DFT results

| crystal | symmetry | system | lab value | method | remark | bulk resistivity at room temperature [μΩ·cm] |
|---|---|---|---|---|---|---|
| Ti2Mo2C3 | I4/mmm | - | - | GGA-PBEsol | - | 35 |
| IrNi | P4/mmm | - | - | r2SCAN meta-GGA | - | 8 |
| PtRh | R-3m | - | - | GGA-PBEsol | - | 7 |
| ZrAuGa2 | P4/mmm | - | - | GGA-PBEsol | - | 18 |
| Au5Al | P-62m | - | - | GGA-PBEsol | - | 10 |
| PtAu2Cu4 | I4/mmm | - | - | GGA-PBEsol | - | 6 |
| Zr4C3N | P4/mmm | - | - | r2SCAN meta-GGA | - | 18 |
| Nb2Mo3N5 | P-6m2 | on the lattice of W2Mo3N5 | - | r2SCAN meta-GGA | - | 68 |
| YRu2GeSi | I4mm | - | - | r2SCAN meta-GGA | - | 18 |
| AlAgCu2 | P2/m | keeping the NiAgCu2 lattice | - | GGA-PBEsol | - | 5 |
| Cu2STe | P-4m2 | +0.8% biaxial strain in the (100) plane | - | GGA-PBEsol | - | 26 |
| RhCu2In | P4/mmm | - | - | r2SCAN meta-GGA | - | 9 |
| BaAgZn2 | R3m | - | - | GGA-PBEsol | - | 36 |
| La2Sc2Ge2N | I4/mmm | - | - | r2SCAN meta-GGA | - | 172 |
| Ti6InSn | P-6m2 | keeping the Ti6InGe lattice | - | GGA-PBEsol | - | 76 |
| Nb2C | P-3m1 | - | Nb2C (hcp, P63/mmc): resistivity = 65 μΩ cm (298 K) | r2SCAN meta-GGA | - | 23 |
| Ti2CSi | Imm2 | - | - | GGA-PBEsol | doubtful: the cells may differ in a second way, such as a distortion that only some of them made, so their differences needn't come from the stated change | 69 |
| Y2PtAl3 | R-3m | - | - | r2SCAN meta-GGA | - | 24 |
| Rh2ZnAl | P4/mmm | - | - | GGA-PBEsol | - | 3 |
| Sr2IrGe | Amm2 | - | - | r2SCAN meta-GGA | - | 34 |
| ordered Ta2.5Nb0.5Rh | P-4m2 | - | - | GGA-PBEsol | - | 29 |
| Pt2CdAl | P4/mmm | - | - | GGA-PBEsol | - | 5 |
| RhCu2 | I4/mmm | - | - | GGA-PBEsol | - | 11 |
| Ca3PdAl3Ge2 | P-62m | - | - | GGA-PBEsol | - | 31 |
| ordered Ta0.5Nb0.5W | Imm2 | - | - | GGA-PBEsol | - | 6 |
| CaAgAl6 | P4/mmm | - | - | r2SCAN meta-GGA | - | 14 |
| Mg2NbAg3 | P4/mmm | on the lattice of Mg2NbPd3 | - | GGA-PBEsol | - | 8 |
| MgRhZn | I4mm | - | - | GGA-PBEsol | - | 10 |
| YScZn6 | P4/mmm | - | - | GGA-PBEsol | - | 17 |
| ZrNb2Si6 | C222 | - | - | r2SCAN meta-GGA | - | 17 |
| delafossite CoPdO2 | - | - | resistivity = 2 μΩ cm (delafossite, in the basal plane, 298 K) | GGA-PBEsol | - | 4 |
| CoGa2 | P4/mmm | - | - | r2SCAN meta-GGA | - | 9 |